- α-Si3N4 in P31c, Si-site Cr, 6c Wyckoff site, 4 N neighbors, mean distance 1.74 Å: r2SCAN with HSE06 band edges (remark: a charge may not be stable; the carriers may be the host's own; this method missed its lab check) highest stable charge q 2 e
- (001) face of bare monoclinic WO3, ordered monolayer of the sulfonic acid C18H38O3S (R-SO3H → RSO3* + H*, R = octadecyl, H* on a surface anion), molecular coverage 3.69 nm⁻², 2 per periodic cell: rev-vdW-DF2 (remark: this kind of calculation missed its lab check; such tilts were far too large) average angle between the molecular tails and the surface normal 48 °
- α-cristobalite SiO2(101) with 2.4 OSiMe3 and 2.4 OH per nm², C atom (in C3H6O; bonded to O and 2 C, and to C of the surface) of reacted acetone (turned into C4H9O (with CH3 from the slab, on Si)), coverage 0.61 per nm²: r2SCAN+rVV10 (remark: one of several forms of this termination; other products may be lower) bond distance R(C–O) 1.44 Å, d(C–C) 1.52 Å, bond distance r(C–C) to the surface 1.52 Å, vertical distance above the highest heavy atom of the adsorbate-free surface -0.8 Å
- 2×1-reconstructed (100) face of germanium with each row consisting of identically oriented OH–Ge–Ge–H dimers, band of the rock of CH3 bonded to N (mixed with the antisymmetric deformation of CH3 bonded to N; the highest in wavenumber of 3 such; 3 modes per cell) at the reacting site after the step O-H* + Hf(NMe2)4 → O-Hf(NMe2)3* + HNMe2, cell area 1.3 nm²: rev-vdW-DF2 (remark: not checked against measurements; the product may have lower forms) surface-normal component of the infrared intensity per cell 13 km/mol
- gas-phase dissociative ionization e⁻ + AuMe(CNMe) → Au(CNMe)⁺ + CH3 + 2 e⁻, CNMe: methyl isocyanide: ωB97M-V//ωB97X-D3(BJ) (remark: not checked against measurements) thermodynamic energy threshold E_thr at 0 K 9.66 eV
- underdense amorphous InGaZnO4 of density 5.24 g/cm³, In atom (neighbours O at 2.06, 2.10, 2.18, 2.50 and 2.52 Å; H at 1.79 Å; nearest metal Zn at 3.16 Å; 1.79 Å from the defect) at interstitial H (charge -1; as H on metal; nearest metals In at 1.8 Å, In at 1.9 Å, Zn at 2.6 Å, Ga at 2.8 Å and In at 3.4 Å): DFT-r2SCAN (remark: not checked against measurements; a learned potential made the glass; usually not the lowest form at this charge; includes a lasting rearrangement of the glass; without the cell's charged background, about 0.2 eV higher per unit of positive charge; with the core hole its sign may differ) ΔE_B(In 1s, initial state) with respect to the pristine-film In average 0.20 eV, initial-state In 1s core-level shift (CLS) from the same atom's binding energy in the pristine structure 0.19 eV
- t-HfO2 (101) slab in vacuum (P42/nmc, 5 cation layers), Miller indices referred to a 3.6 × 3.6 × 5.2 Å cell, clean surface: r2SCAN+rVV10 (remark: this method missed its lab check; it may have no barrier to the lower form; only metastable) cation layer 1–2 spacing change vs. bulk (layer 1 at surface, avg. of both sides) -1.9 %, cation layer 2–3 spacing change vs. bulk (layer 1 at surface, avg. of both sides) -0.2 %
- hexagonal Ru in P63/mmc, O_i–O_i defect pair, supercell with 96 lattice sites: PBEsol on rescaled r2SCAN geometries (remark: not checked against measurements; the interaction reaches far, so further shells and periodic images may matter; only an order of magnitude, with no vibrational entropy) log10 of the equilibrium association constant K = [XY]/([X][Y]) in dilute solution at 100 °C (pair and free-solute concentrations per host atom) 5.5, log10 of the equilibrium association constant K = [XY]/([X][Y]) in dilute solution at 400 °C (pair and free-solute concentrations per host atom) 3.0
- the reaction PhEt* → cyclo[C(CHCH3)CHCHCHCHCH]* + H* on Mo(321), PhEt: ethylbenzene: r2SCAN+rVV10//rev-vdW-DF2 (remark: the same calculation in rev-vdW-DF2 missed its lab check) reaction barrier measured from the adsorbed reactant 0.19 eV, apparent activation energy relative to the gas-phase reactant -2.81 eV
- zinc-blende SiGe in F-43m, Ga on Si's site next to a vacancy of Si, an ordered alloy, net spin 0 μB at charge -1 and 1 μB at charge -2: DD-r2SCAN (remark: the same atoms are lower as another defect; the spin is unsure; the pair isn't bound at some charges; such values missed their lab check) luminescence band width at 0 K for capture of an electron by the defect with charge -1 0.09 eV, luminescence band width at 0 K for capture of a hole by the defect with charge -2 0.07 eV
- substitutional S at the W site in a freestanding 2H-WS2 monolayer under a compressive biaxial strain of 2%: dielectric-dependent range-separated hybrid r2SCAN (remark: a charge is only barely stable) equilibrium charge state at midgap 0.00 e, highest accessible stable charge state q 1 e, q_min (stable charge states) -2 e
- CH3CH2CH2(ads) on CoSi2(111) with Si termination: rev-vdW-DF2 (remark: this method missed its lab check) formation energy relative to CH4(g) and H2(g) 1.31 eV
- otherwise H-covered Si(110), band of the symmetric stretch of H bonded to two Si (one mode per cell) at the reacting site after the step Si2H5* → SiH* + SiH4(g) (at two bonded surface atoms (Si-Si2H5 and Si-H)), 1.3 nm² cell: r2SCAN+rVV10 (remark: the product may have lower forms) harmonic vibrational wavenumber ν̃ 926 cm⁻¹, harmonic band position after H → D exchange 657 cm⁻¹
- an isolated pair of neutral Fe and Xe atoms, lowest electronic state found: scalar-relativistic r2SCAN energy of the second-lowest electron configuration found relative to the lowest at r = 2.2 Å 0.06 eV, energy of the second-lowest electron configuration found relative to the lowest at r = 2.4 Å 0.07 eV, energy of the second-lowest electron configuration found relative to the lowest at r = 2.6 Å 0.09 eV, energy of the second-lowest electron configuration found relative to the lowest at r = 2.8 Å 0.11 eV, energy of the second-lowest electron configuration found relative to the lowest at r = 3 Å 0.12 eV, energy of the second-lowest electron configuration found relative to the lowest at r = 3.25 Å 0.12 eV
- polar orthorhombic (Pca21) ZrO2 with Ti on 18.8% of the cation sites, stress-free, one quasi-random Zr26Ti6O64 cell: r2SCAN+rVV10 (remark: not checked against measurements) lattice constant a 5.267 Å, b 4.998 Å, unit-cell parameter c 5.042 Å
- gas-phase dissociative ionization e⁻ + SiH2(NMe3) → SiH(NMe3)⁺ + H + 2 e⁻: PBE0-D3(BJ)//ωB97X-D3(BJ) (remark: not checked against measurements) thermodynamic energy threshold E_thr at 0 K 9.21 eV
- 1T-RhTe2 in P-3m1: RPBE + Boltzmann transport with electron-phonon scattering (remark: the same calculation in r2SCAN missed its lab check on Hall coefficients for a constant mean free path; without dispersion, so weakly bound layers or chains may lie too far apart) low-field ordinary Hall constant at 295 K for a field applied along the a direction (positive if hole-like) 0.580 ×10⁻¹⁰ m³/C, initial slope dρ_H/dB of the ordinary Hall resistivity at 295 K for B ∥ c (negative if electron-like) 0.892 ×10⁻¹⁰ m³/C, ordinary R_H at 295 K (low-field limit, directional average, negative if electron-like) 0.684 ×10⁻¹⁰ m³/C, 295 K Hall mobility calculated from directional means (phonon scattering only) 1.5 cm²/(V s)
- wurtzite GaN with 50% Sc on the cation sublattice, the Sc atoms occupying only every other basal plane, zero stress, Ga24Sc24N48 supercell, homogeneous polarization switching via the layered hexagonal phase: DFT-PBEsol (remark: the same calculation in r2SCAN+rVV10 missed its lab check; real films switch at far lower fields) intrinsic coercive field from the maximum slope of the switching path, forward 12.8 MV/cm, intrinsic coercive field for backward switching, from the steepest slope of the energy path 12.9 MV/cm
- OH-covered wurtzite ZnO(0001) with 5.6 bridging OH groups per nm², reaction OH* + MeSO3H → O3SMe* + H2O (surface group's replacement), 1.08 nm² surface cell: ωB97M-V//r2SCAN+rVV10 (remark: not checked against measurements; the polar slab has an unscreened field; the product isn't quite the equation's) E_rxn (separated products vs. separated reactants) -1.79 eV, reaction energy excluding product desorption (separated reactants to adsorbed products) -2.92 eV, desorption energy of the volatile product 1.13 eV
- NiAs-type PtSb in P63/mmc, r2SCAN structure: LAK ρ₀λ product along a (constant mean free path approximation) 11.6 ×10⁻¹⁶ Ω m², ρλ along the c axis at constant λ 11.1 ×10⁻¹⁶ Ω m², resistivity-mean free path product ρλ in the constant-λ approximation (from the orientationally averaged conductivity) 11.4 ×10⁻¹⁶ Ω m²
- Ca-doped InGaZnO4 (R3m, 25% of Zn sites substituted, 3.1×10²¹ cm⁻³), non-SOC calculation, crystal with distinct Ga and Zn layers, ordered array of charge-neutral dopants, undoped lattice constants from r2SCAN: TASK on r2SCAN geometries (remark: not checked against measurements) number of free carriers per dopant atom in the host bands 0.00
- the gas-phase dissociative ionization e⁻ + GeH(OH) → Ge(OH) + H⁺ + 2 e⁻: CCSD(T)//ωB97X-D3(BJ) (remark: not checked against measurements) thermodynamic energy threshold E_thr at 0 K 16.49 eV
- single Au atom on free-standing monolayer 1H-WSe2 with a V_WSe3 vacancy complex (one W and three neighbouring Se, cut from the upper face), at the saddle point for penetration through the sheet: r2SCAN+rVV10 out-of-plane position relative to the sheet center plane -1.48 Å, q_Bader(Au) -0.30 e, Hirshfeld spin population of Au, N↑ − N↓ 0.03 μB, total spin magnetic moment 1 μB, shortest Au-Se distance 2.63 Å, shortest Au-W distance 2.68 Å
- gas-phase reaction between MoO2Cl2 and HCHO yielding the addition product Mo(HCOO)(OH)Cl2: transition-state theory with Eckart tunneling on PW6B95-D3(BJ)//ωB97X-D3(BJ) (remark: not checked against measurements; needs a change of spin, so may be far slower; may be far slower at low pressure) log10(k_∞/cm³ molecule⁻¹ s⁻¹) at 100 °C on the singlet surface -40.9, log10(k_∞/cm³ molecule⁻¹ s⁻¹) at 200 °C on the singlet surface -35.9, log10(k_∞/cm³ molecule⁻¹ s⁻¹) at 300 °C on the singlet surface -32.4, log10(k_∞/cm³ molecule⁻¹ s⁻¹) at 400 °C on the singlet surface -29.9